HSE06 gives Ni₁₃Fe₂O₁₆ (No. 12) a calculated electronic band gap of 2.6 eV.
r2SCAN predicts that Tl₂HfO₃ (No. 63) has an E_f of -2.2 eV/atom.
r2SCAN gives Ba₄O(O₂)₃ (No. 12) a self-trapped hole (STH) binding energy of 1.14 eV, a hole polaron level above the VBM of 2.47 eV and an O-site self-trapped hole (STH) level above the valence band edge of 2.47 eV.
LDA predicts that the (211) surface plane of La₇Hf (No. 225) has a γ_surf of 1.0 J/m².
r2SCAN gives RbTa₈C₄Se₈ (No. 164) a magnetic moment per atom of 0.0 μB/atom.
r2SCAN predicts that ZnBeS₂ (No. 29) has a bulk modulus K of 87 GPa.
r2SCAN+rVV10 predicts that CsLiBa2Th4N3F13 (Cmmm) has a mean atomic volume of 16 Å³ per atom.
r2SCAN+rVV10 predicts that HgZn₃O₄ (No. 4) has a calculated min. direct gap of 0.09 eV.
r2SCAN predicts that Ba₃TiCo₁₁As₃₆ (No. 147) has an E_f of -0.4 eV/atom.
HSE06 gives Rb2Zn3Sn2S8 (Cccm) a calculated electronic band gap of 3.0 eV.
r2SCAN predicts that Hf8Os7Au (Pm-3m) (no spin) has an E_f of -0.7 eV/atom.
r2SCAN+rVV10 predicts that AgHg2InSe4 (Cm) has a mean atomic volume of 28 Å³ per atom.
HSE06 gives GeAs₄S₈ (No. 216) a calculated min. direct gap of 2.07 eV.
r2SCAN predicts that Li₈Co₈C₃₂O₃₁Se (No. 160) has a density ρ of 1.79 g/cm3 and a cohesive energy per atom of 5.60 eV/atom.
r2SCAN gives W₁₂Ni₂₃ (No. 25) (non-spin-polarized) an E_f of 0.0 eV/atom.
r2SCAN predicts that Ba₃PdAu₂Al₉ (No. 129) has a magnetic moment per atom of 0.0 μB/atom.